Simulation summary

Cu on Ga's site next to Te on As's site in zinc-blende GaAs [F-43m] (charge -1, atom: Te with 1 Cu at 2.56 Å and 3 Ga at 2.64 Å, part of the defect) was studied in r2SCAN, where its ground-state Bader charge of Te equals -0.43 e.